- a-HfYOxNy (Hf:Y = 67:33, O:N = 78:22): r²SCAN+rVV10 (remark: a learned potential made the glass) constant-volume specific heat (harmonic approximation, 100 K) 0.128 J/(g K), constant-volume specific heat (harmonic approximation, 150 K) 0.188 J/(g K), constant-volume specific heat (harmonic approximation, 200 K) 0.234 J/(g K), constant-volume specific heat (harmonic approximation, 250 K) 0.268 J/(g K), constant-volume specific heat (harmonic approximation, 300 K) 0.293 J/(g K), constant-volume specific heat (harmonic approximation, 400 K) 0.324 J/(g K)
- a-In0.64Zn0.23W0.13O1.58: r²SCAN+rVV10 (remark: a learned potential made the glass) constant-volume specific heat (harmonic approximation, 500 K) 0.423 J/(g K), constant-volume specific heat (harmonic approximation, 600 K) 0.436 J/(g K)
- a-AlHfSiOxNy (Al:Hf:Si = 70:22:8, O:N = 66:34): r²SCAN+rVV10 (remark: a learned potential made the glass) constant-volume specific heat (harmonic approximation, 100 K) 0.152 J/(g K), constant-volume specific heat (harmonic approximation, 150 K) 0.255 J/(g K), constant-volume specific heat (harmonic approximation, 200 K) 0.346 J/(g K), constant-volume specific heat (harmonic approximation, 250 K) 0.422 J/(g K), constant-volume specific heat (harmonic approximation, 300 K) 0.481 J/(g K), constant-volume specific heat (harmonic approximation, 400 K) 0.563 J/(g K)
- amorphous Si60Al40 oxynitride with 31% N: r²SCAN+rVV10 (remark: a learned potential made the glass) constant-volume specific heat (harmonic approximation, 500 K) 0.982 J/(g K), constant-volume specific heat (harmonic approximation, 600 K) 1.05 J/(g K)
- W0.77Zr0.13B0.1 amorphous alloy: r2SCAN (remark: a learned potential made the glass) constant-volume specific heat (harmonic approximation, 500 K) 0.156 J/(g K), constant-volume specific heat (harmonic approximation, 600 K) 0.158 J/(g K)
- a-Sn0.44In0.39Ga0.17O1.72: r²SCAN+rVV10 (remark: a learned potential made the glass) constant-volume specific heat (harmonic approximation, 100 K) 0.164 J/(g K), constant-volume specific heat (harmonic approximation, 150 K) 0.242 J/(g K), constant-volume specific heat (harmonic approximation, 200 K) 0.302 J/(g K), constant-volume specific heat (harmonic approximation, 250 K) 0.348 J/(g K), constant-volume specific heat (harmonic approximation, 300 K) 0.380 J/(g K), constant-volume specific heat (harmonic approximation, 400 K) 0.422 J/(g K)
- a-LaOxNy (O:N = 87:13): r²SCAN+rVV10 (remark: a learned potential made the glass) constant-volume specific heat (harmonic approximation, 500 K) 0.354 J/(g K), constant-volume specific heat (harmonic approximation, 600 K) 0.359 J/(g K)
- amorphous Hf73Y27 oxide: r²SCAN+rVV10 (remark: a learned potential made the glass) constant-volume specific heat (harmonic approximation, 100 K) 0.128 J/(g K), constant-volume specific heat (harmonic approximation, 150 K) 0.190 J/(g K), constant-volume specific heat (harmonic approximation, 200 K) 0.238 J/(g K), constant-volume specific heat (harmonic approximation, 250 K) 0.274 J/(g K), constant-volume specific heat (harmonic approximation, 300 K) 0.299 J/(g K), constant-volume specific heat (harmonic approximation, 400 K) 0.331 J/(g K)